## Sr₂HgB₂O₆ [#166], on the lattice of Ba2HgB2O6
PBE results
calculated direct band gap: 0.844 eV

## ordered Mg₀.₅Zn₀.₅Te [#8]
PET-OMat-S (machine-learned potential) results
atomic volume: 32.0 Å³/atom